Computed values

formula, system, method, remark, log10[uptake rate on W(110) / uptake rate on ZnO] at 150 °C, log10[uptake rate on W(110) / uptake rate on ZnO] at 250 °C, log10[uptake rate on W(110) / uptake rate on ZnO] at 350 °C
"bare W(110) versus hydroxylated wurtzite ZnO(0001), with 5.6 bridging OH per nm²", "initial uptake of tetrakis(dimethylamido)hafnium with no inhibitor, precursor partial pressure 10 Pa", transition-state theory on r2SCAN+rVV10 (no better than guessing on published processes), "this method missed its lab check on sticking probabilities; first steps on ideal surfaces, not a film's selectivity; this approach missed its lab check on selectivity; uptake on W(110) may be too high; uptake on ZnO may be too high", 0.0, 0.0, 0.0